| formula | space group | theory | conduction-band effective mass [m_0] |
|---|---|---|---|
| HoTbN₂ | R3̄m, rhombohedral | DFT-r2SCAN | 0.18 |
| CsGdHgSe3 | Cmcm | r2SCAN+rVV10 | 0.31 |
| PbLiClF₂ | Cmcm, orthorhombic | DFT-r2SCAN | 1.10 |
| RhPoBr | C2/m, monoclinic | r2SCAN+rVV10 | 0.38 |